Simulation summary

amorphous Si–N–O (68 at.% Si, 24 at.% N and 8 at.% O, ρ = 2.502 g/cm³) was studied in r²SCAN+rVV10 (remark: a learned potential made the glass; this method failed its lab check; its conductivities tend to be low), where its Allen-Feldman thermal conductivity at 300 K equals 0.804 W/(m K) and its thermal diffusivity at 300 K equals 0.443 mm²/s.
Within r²SCAN+rVV10, amorphous SiNH (atomic ratio Si:N:H = 62:32:6, ρ = 2.383 g/cm³) (remark: a learned potential made the glass; this method failed its lab check; its conductivities tend to be low) is found to have a Allen-Feldman thermal conductivity at 300 K of 0.805 W/(m K) and a thermal diffusivity at 300 K of 0.457 mm²/s.
Within r²SCAN+rVV10, amorphous SiO₂-Na₂O (32.5 mol% Na₂O, balance SiO₂) (remark: a learned potential made the glass; this method failed its lab check; its conductivities tend to be low) is found to have a Allen-Feldman thermal conductivity at 300 K of 0.715 W/(m K) and a thermal diffusivity at 300 K of 0.364 mm²/s.
amorphous Ge–Te–Se (44 at.% Ge, 50 at.% Te and 6 at.% Se) was studied in r²SCAN+rVV10 (remark: a learned potential made the glass; this method failed its lab check; its conductivities tend to be low), where its Allen-Feldman thermal conductivity at 300 K equals 0.161 W/(m K) and its thermal diffusivity at 300 K equals 0.123 mm²/s.
Within r²SCAN+rVV10, amorphous Hf₀.₅₈Ta₀.₃Si₀.₁₂Ox (remark: a learned potential made the glass; this method failed its lab check; its conductivities tend to be low) is found to have a Allen-Feldman thermal conductivity at 300 K of 0.702 W/(m K) and a thermal diffusivity at 300 K of 0.302 mm²/s.
amorphous Al₀.₅Si₀.₃₄B₀.₁₆Ox was studied in r²SCAN+rVV10 (remark: a learned potential made the glass; this method failed its lab check; its conductivities tend to be low), where its Allen-Feldman thermal conductivity at 300 K equals 0.931 W/(m K) and its thermal diffusivity at 300 K equals 0.466 mm²/s.
Within r²SCAN+rVV10, amorphous Ge–Te (26 at.% Ge and 74 at.% Te) (remark: a learned potential made the glass; this method failed its lab check; its conductivities tend to be low) is found to have a Allen-Feldman thermal conductivity at 300 K of 0.128 W/(m K) and a thermal diffusivity at 300 K of 0.111 mm²/s.
Within r²SCAN+rVV10, amorphous As–Se–S (45 at.% As, 35 at.% Se and 20 at.% S) (remark: a learned potential made the glass; this method failed its lab check; its conductivities tend to be low) is found to have a Allen-Feldman thermal conductivity at 300 K of 0.152 W/(m K) and a thermal diffusivity at 300 K of 0.110 mm²/s.
Within r²SCAN+rVV10, amorphous Zr₀.₃₆Hf₀.₃₅La₀.₂₉Ox (remark: a learned potential made the glass; this method failed its lab check; its conductivities tend to be low) is found to have a Allen-Feldman thermal conductivity at 300 K of 0.809 W/(m K) and a thermal diffusivity at 300 K of 0.346 mm²/s.
amorphous Zr-Hf-O (cation ratio Zr:Hf = 63:37) was studied in r²SCAN+rVV10 (remark: a learned potential made the glass; this method failed its lab check; its conductivities tend to be low), where its Allen-Feldman thermal conductivity at 300 K equals 0.959 W/(m K) and its thermal diffusivity at 300 K equals 0.374 mm²/s.
Within r²SCAN+rVV10, amorphous Zr₀.₇₂Ta₀.₂₈Ox (remark: a learned potential made the glass; this method failed its lab check; its conductivities tend to be low) is found to have a Allen-Feldman thermal conductivity at 300 K of 0.934 W/(m K) and a thermal diffusivity at 300 K of 0.381 mm²/s.
Within r²SCAN+rVV10, amorphous In57Al30Zr13 oxide (remark: a learned potential made the glass; this method failed its lab check; its conductivities tend to be low) is found to have a Allen-Feldman thermal conductivity at 300 K of 0.825 W/(m K) and a thermal diffusivity at 300 K of 0.333 mm²/s.
amorphous As–S (21 at.% As and 79 at.% S) was studied in r²SCAN+rVV10 (remark: a learned potential made the glass; this method failed its lab check; its conductivities tend to be low), where its Allen-Feldman thermal conductivity at 300 K equals 0.159 W/(m K) and its thermal diffusivity at 300 K equals 0.117 mm²/s.
amorphous Si–Te–S (29 at.% Si, 39 at.% Te and 32 at.% S) was studied in r²SCAN+rVV10 (remark: a learned potential made the glass; this method failed its lab check; its conductivities tend to be low), where its Allen-Feldman thermal conductivity at 300 K equals 0.121 W/(m K) and its thermal diffusivity at 300 K equals 0.109 mm²/s.
Within r²SCAN+rVV10, amorphous In₀.₄₉Ga₀.₃₂Mg₀.₁₂Zn₀.₀₇Ox (remark: a learned potential made the glass; this method failed its lab check; its conductivities tend to be low) is found to have a Allen-Feldman thermal conductivity at 300 K of 0.804 W/(m K) and a thermal diffusivity at 300 K of 0.313 mm²/s.
amorphous Ge–Te–Se (5 at.% Ge, 10 at.% Te and 85 at.% Se) was studied in r²SCAN+rVV10 (remark: a learned potential made the glass; this method failed its lab check; its conductivities tend to be low), where its Allen-Feldman thermal conductivity at 300 K equals 0.128 W/(m K) and its thermal diffusivity at 300 K equals 0.102 mm²/s.